{"formula": "α-AlF3(01-12) at its fivefold site", "case": "reaction Al* + 3 F* + CH3SH(g) → Al vacancy + AlF2(SCH3)(g) + HF(g) at a top Al atom (originally bonded to 5 F), 1.92 nm² cell", "xc": "RPBE//r2SCAN+rVV10", "remark": "r2SCAN+rVV10 missed its lab check on which materials etch", "overall reaction energy per atom removed [eV]": 3.91}
{"formula": "amorphous HfO2 surface with an F coverage of 6.7 nm⁻²", "case": "reaction Hf* + 4 F* + 4 Ga(NMe2)3(g) → Hf vacancy + Hf(NMe2)4(g) + 4 GaF(NMe2)2(g) at a top Hf atom (originally bonded to 5 F and 1 O), surface unit cell of 1.19 nm²", "xc": "rev-vdW-DF2//r2SCAN+rVV10", "remark": "r2SCAN+rVV10 missed its lab check on which materials etch; one patch of a glass that a learned potential made; the surface is metastable, as it has a lower form", "overall reaction energy per atom removed [eV]": 5.20}
{"formula": "fluorinated alpha-Al2O3(0001), 10.2 F/nm²", "case": "reaction Al* + 3 F* + HCOOH(g) → Al vacancy + AlF2(HCOO)(g) + HF(g) at a top Al atom (originally bonded to 3 F and 3 O), 1.37 nm² supercell with the surface rebuilt", "xc": "r2SCAN+rVV10", "remark": "this method missed its lab check on which materials etch; the starting site has a lower form; the surface has many rebuilt forms, and lower ones may exist", "overall reaction energy per atom removed [eV]": 4.37}
{"formula": "solid YF3", "sg": "Pnma", "case": "etch reaction YF3(s) + 2 HCl(g) → YFCl2(g) + 2 HF(g)", "xc": "HSE06-D3(BJ)//r2SCAN+rVV10", "remark": "only r2SCAN+rVV10 has a lab check's verdict", "overall reaction energy per atom removed [eV]": 4.43}
{"formula": "amorphous-phase HfF4", "case": "reaction Hf* + 4 F* + 2 C2H6(g) → Hf vacancy + HfF2(C2H5)2(g) + 2 HF(g) at a top Hf atom (originally bonded to 6 F), surface unit cell of 1.39 nm²", "xc": "RPBE//r2SCAN+rVV10", "remark": "r2SCAN+rVV10 missed its lab check on which materials etch; one site of one small amorphous model", "overall reaction energy per atom removed [eV]": 5.54}
{"formula": "solid LaF3", "sg": "P-3c1", "case": "etch reaction LaF3(s) + 3 HCl(g) → LaCl3(g) + 3 HF(g)", "xc": "ωB97M-V//r2SCAN+rVV10", "remark": "only r2SCAN+rVV10 has a lab check's verdict", "overall reaction energy per atom removed [eV]": 4.87}
{"formula": "fluorine-passivated β-Ga2O3(010) with 11.6 fluorine atoms per nm²", "case": "reaction Ga* + 3 F* + iPrOH(g) → Ga vacancy + GaF2(OiPr)(g) + HF(g) at a top Ga atom (originally bonded to 3 F and 2 O), surface unit cell of 1.37 nm²", "xc": "ωB97M-V//r2SCAN+rVV10", "remark": "r2SCAN+rVV10 missed its lab check on which materials etch; the surface is metastable, as it has a lower form", "overall reaction energy per atom removed [eV]": 5.04}
{"formula": "clean In2O3(111) slab with the bixbyite structure", "case": "reaction In* + 3 Hhfac(g) → In vacancy holding 3 H + In(hfac)3(g) at a top In atom (originally bonded to 5 O), surface unit cell of 1.78 nm²", "xc": "ωB97M-V//r2SCAN+rVV10", "remark": "r2SCAN+rVV10 missed its lab check on which materials etch", "overall reaction energy per atom removed [eV]": -1.45}